At the r²SCAN+rVV10 level, rubidium bromide (RbBr$_5$) in #194 shows a net magnetization of 0.0 μ_B/atom.
At the r2SCAN level, G-La2Si2O7 in P21/c shows an elastic shear modulus of 41 GPa and a tensile modulus of 107 GPa.
At the r2SCAN level, PtSO$_4$ (platinum(II) sulfate) in #84 shows a net magnetization of 0.0 μ_B/atom.
At the r²SCAN+rVV10 level, AgHg$_2$SbF$_6$ in #162 shows an E$_{form}$ of -1.8 eV per atom.
At the a learned potential, which relaxed it where DFT didn't level, NiRuBeSi in F-43m shows a volume of the structure optimised with an ML potential alone of 10.63 A^3/atom, an E$_{form}$ (relaxed and evaluated with an ML potential) of -0.541 eV per atom and an energy above hull (E$_{hull}$) from relaxation with only a machine learning interatomic potential of 22 meV atom⁻¹.
According to r²SCAN with independent particles and r²SCAN's gap, at long wavelengths, Ba$_3$Zn$_2$As$_2$O$_2$ in #166 has a static birefringence Δn (IPA) of 0.577 and an independent-particle refractive index in the long-wavelength limit of 2.90.
At the r2SCAN level, LaAcO$_2$Te in #107 shows a mass density of 7.40 g/cc, a formation energy ΔE$_{cp}$ relative to the most competing phases of 6 meV atom⁻¹ and a cohesive energy of 6.37 eV per atom.
According to HSE06, Rb$_2$HfF$_6$ (rubidium hexafluorohafnate) in #164 has an optical dielectric constant of 2.02, a minimum optical phonon frequency at q = 0 of -23 cm^-1 and a maximum phonon frequency ω$_{max}$ at Γ (with NAC) of 587 cm^-1.
At the r2SCAN level, SrRu2Sb2 in I4/mmm shows a solar absorptance of a flat surface of 53 %, a negative of the ratio of the real to the imaginary part of the permittivity at 633 nm of 0.00, an optical reflectance for 633 nm light of 46 %, a luminous transmittance in daylight (10 nm film) of 30 %, an absolute reflectance anisotropy between polarizations at 633 nm of 9 points and a mean interband contribution to Im ε between 800 and 2500 nm of 16.0.
At the r2SCAN level, stannite Cu2MnSnSe4 in I-42m shows a net magnetization of 0.0 μ_B/atom.
At the PBEsol level, sodium yttrium copper oxide (NaYCu$_2$O$_4$) in #123 shows an E$_{form}$ of -1.7 eV per atom.
At the r²SCAN+rVV10 level, orthorhombic thallium bromide shows a minimum optical phonon frequency at q = 0 of 24 cm^-1, a maximum phonon frequency ω$_{max}$ at Γ (with NAC) of 121 cm^-1 and an average frequency of the IR-active modes of 62 cm^-1.